Computed values

Calculations on Co6ZnP4 (P-6m2, No. 187) with PBEsol yield a volume of 10.9 Å3/atom.